Simulation summary

Task: estimate the HSE result for monoclinic Li2Ba2ZrSeS4 [C2/m, #12] (remark: doubtful: it includes the strain energy of another functional's geometry).
Answer: alloy formation enthalpy from the C2/m parent compounds Li2Ba2ZrS5 and Li2Ba2ZrSe5 4.252 meV/atom